crystal	method	remark	rate constant k_hop(25 °C) per path, easiest direction [s⁻¹]	rate constant k_hop(100 °C) per path, easiest direction [s⁻¹]	rate constant k_hop(250 °C) per path, easiest direction [s⁻¹]	rate constant k_hop(400 °C) per path, easiest direction [s⁻¹]
adsorbed Ta monomer on the clean (0001) surface of beta-Si3N4	transition-state theory on rev-vdW-DF2 with r2SCAN+rVV10's prefactor	the same calculation in r2SCAN+rVV10 missed its lab check on barriers; the surface is metastable, as it has a lower form	1.9e-42	1.6e-31	4.5e-19	3.6e-12